At the PBEsol on r2SCAN geometries level, W on Cu's site in amorphous Cu50Zr50 (mean over sites) (remark: the same calculation in r2SCAN missed its lab check; a learned potential made the glass; some hops differ from the host atom's; only 1 site gave a value; sites were chosen for an easy hop of the host's atom) shows a vacancy-hop activation energy relative to Cu self-diffusion (migration barrier difference minus binding energy) of -0.44 eV.